Simulation summary

| crystal | system | method | remark | work function of the bare surface [eV] |
|---|---|---|---|---|
| bare Ir(111) | ordered monolayer of the alkyne C12H5F17 (R-C≡CH → RCC* + ½ H2, R = 1H,1H,2H,2H-perfluorodecyl), 2.62 molecules per nm², 1 per cell | rev-vdW-DF2 | not checked against measurements | 5.79 |
| β-Mo2N, clean (001) surface | ordered monolayer of the amine C8H19N (R-NH2 → RNH2*, R = octyl), coverage 3.69 molecules nm⁻², 2 per surface cell | rev-vdW-DF2 | not checked against measurements; r2SCAN+rVV10's magnetism here may be an artefact | 4.13 |
| adsorbate-free Nb(110) surface | ordered monolayer of the amine C12H27N (R-NH2 → RNH2*, R = dodecyl), coverage 4.34 molecules nm⁻², 1 per surface cell | optB88-vdW on rev-vdW-DF2 geometries | not checked against measurements; noisy by about 0.05 eV | 4.71 |
| adsorbate-free Cu(110) surface | ordered monolayer of the phosphonic acid C18H39O3P (R-PO(OH)2 → RPO3H* + ½ H2, R = octadecyl), coverage 4.46 molecules nm⁻², 2 per surface cell | rev-vdW-DF2 | not checked against measurements | 4.72 |
| clean ZrN(100) surface | ordered monolayer of the amine C8H19N (R-NH2 → RNH2*, R = octyl), coverage 3.82 molecules nm⁻², 2 per surface cell | optB88-vdW on rev-vdW-DF2 geometries | not checked against measurements; noisy by about 0.05 eV | 2.70 |
| adsorbate-free Ta(110) surface | ordered monolayer of the phosphonic acid C6H6F9O3P (R-PO(OH)2 → RPO3H* + ½ H2, R = 1H,1H,2H,2H-perfluorohexyl), coverage 3.72 molecules nm⁻², 2 per surface cell | optB88-vdW on rev-vdW-DF2 geometries | not checked against measurements; noisy by about 0.05 eV | 4.99 |
| adsorbate-free Au(111) surface | ordered monolayer of the carboxylic acid C7H5F9O2 (R-COOH → RCOO* + ½ H2, R = 1H,1H,2H,2H-perfluorohexyl), coverage 2.29 molecules nm⁻², 1 per surface cell | optB88-vdW on rev-vdW-DF2 geometries | not checked against measurements; noisy by about 0.05 eV; without the herringbone reconstruction | 5.50 |
| bare Pt(111) | ordered monolayer of the phosphonic acid C4H11O3P (R-PO(OH)2 → RPO3H* + ½ H2, R = butyl), 5 molecules per nm², 1 per cell | rev-vdW-DF2 | not checked against measurements | 5.99 |
| clean RuO2(110) surface | ordered monolayer of the carboxylic acid C13H26O2 (R-COOH → RCOO* + H*, R = dodecyl, H* on a surface anion), coverage 5.1 molecules nm⁻², 2 per surface cell | r2SCAN+rVV10 on rev-vdW-DF2 geometries | not checked against measurements; r2SCAN+rVV10's magnetism here may be an artefact | 5.60 |
| bare tetragonal W2N(001), of the β-Mo2N type | ordered monolayer of the amine C6H7N (R-NH2 → RNH2*, R = phenyl), 3.64 molecules per nm², 2 per cell | optB88-vdW on rev-vdW-DF2 geometries | not checked against measurements; noisy by about 0.05 eV | 4.23 |
| clean TiN(100) surface | ordered monolayer of the carboxylic acid C12H24O3 (R-COOH → RCOO* + ½ H2, R = 11-hydroxyundecyl), coverage 3.74 molecules nm⁻², 1 per surface cell | optB88-vdW on rev-vdW-DF2 geometries | not checked against measurements; noisy by about 0.05 eV | 3.20 |
| adsorbate-free Al(111) surface | ordered monolayer of the phosphonic acid C12H27O3P (R-PO(OH)2 → RPO3H* + ½ H2, R = dodecyl), coverage 3.63 molecules nm⁻², 1 per surface cell | r2SCAN+rVV10 on rev-vdW-DF2 geometries | not checked against measurements | 4.17 |
| bare θ-TaN(0001), ending in Ta | ordered monolayer of the carboxylic acid C13H26O2 (R-COOH → RCOO* + ½ H2, R = dodecyl), 5.38 molecules per nm², 2 per cell | optB88-vdW on rev-vdW-DF2 geometries | not checked against measurements; noisy by about 0.05 eV | 5.26 |